- amorphous HfO2 with 6.7 OH/nm², reaction O-[C4H12NSi]* + Hf(OiPr)4 → O-Hf(OiPr)3* + [C4H12NSi]OiPr (Hf(OiPr)4 = tetraisopropoxohafnium) at a full inhibitor layer of bis(dimethylamino)dimethylsilane (bound by SiMe2(NMe2)2 + H* → SiC4H12N* + C2H7N; 1.7 per nm²), less one molecule per cell,, A = 1.19 nm², P = 10 Pa: transition-state theory on ωB97M-V//r2SCAN+rVV10 (remark: not checked against measurements; crowded by its periodic images; one patch of a glass that a learned potential made; with estimated vibrations) log10 of the net turnover frequency in s⁻¹ at 150 °C, neglecting competing reactions -5.0, log10 of the net turnover frequency in s⁻¹ at 250 °C, neglecting competing reactions -3.3, log10 of the net turnover frequency in s⁻¹ at 350 °C, neglecting competing reactions -3.8